First-principles data

crystal & space group & theory & result \\
\hline
AgTe2Se & R3m & r2SCAN+rVV10 & DOS at EF with SOC 0.66 per eV per atom \\
SrAg4Sb2 & R-3m & r2SCAN & DOS at EF with SOC 0.12 per eV per atom \\
Y3Au2Ga3 & Cmcm & r2SCAN & DOS at EF with SOC 0.43 per eV per atom \\
Np2AsH2S & P-3m1 & r2SCAN & DOS at EF with SOC 0.87 per eV per atom \\
Y3Ir9Sn3Si2 & P-62m & r2SCAN & DOS at EF with SOC 0.29 per eV per atom \\
Yb2ZnOsO6 & C2/m & r2SCAN & DOS at EF with SOC 1.00 per eV per atom \\
ErAuIn & P-62m & r2SCAN & DOS at EF with SOC 0.31 per eV per atom \\
Pd2PtZn4 & Cmmm & r2SCAN & DOS at EF with SOC 0.29 per eV per atom \\
Ta2FeB2 & P4/mbm & r2SCAN & DOS at EF with SOC 0.32 per eV per atom; cohesive energy Ec including the spin-orbit interaction 7.12 eV atom⁻¹ \\
Mg4RhAu & C2/m & r2SCAN & DOS at EF with SOC 0.30 per eV per atom \\
Bi2Cu2ScO4Se2 & I4/mmm & r2SCAN+rVV10 & DOS at EF with SOC 0.19 per eV per atom \\
Sc8P3Te4S & R-3m & r2SCAN & DOS at EF with SOC 0.43 per eV per atom \\